{"compound": "CdHgC₄N₄S₄", "space_group": "I-4", "system": "-3% uniaxial strain parallel to [100]", "observed": "unstrained CdHgC4N4S4 (tetragonal, I-4): c = 4.218 Å", "method": "DFT (r2SCAN)", "remark": "doubtful: two programs disagree under PBEsol", "length of lattice vector c [angstrom]": 4.329}
{"compound": "silver copper aluminum telluride (AgCuAlTe₃)", "space_group": "P1", "method": "DFT (r2SCAN)", "V/N [Å³ per atom]": 28.6}
{"compound": "Rb2NaRhF6", "space_group": "Fm-3m", "method": "DFT-LDA", "electron effective mass [mₑ]": 1.75}
{"compound": "SrCaPt₂Ga intermetallic", "space_group": "Imm2", "method": "DFT (PBEsol)", "V/N [Å³ per atom]": 21.9}
{"compound": "Al4Nb7Mo", "space_group": "I4/mmm", "method": "DFT (PBEsol)", "theoretical energy gap [eV]": 0.00}
{"compound": "Mg₄SeTe₃", "space_group": "R3m", "system": "-2.4% biaxial strain parallel to (0001)", "method": "DSH", "theoretical energy gap [eV]": 3.49}
{"compound": "AlBiCu₂OSe₃", "space_group": "P1", "method": "GW (G₀W₀@HSE06)", "theoretical energy gap [eV]": 0.98}
{"compound": "Ag₅Sn intermetallic", "space_group": "P-62m", "system": "+2% equibiaxial strain in (0001), other strain components zero", "method": "DFT (PBEsol)", "remark": "without LO-TO splitting", "maximum zone-center phonon frequency (no LO-TO splitting) [cm^-1]": 153}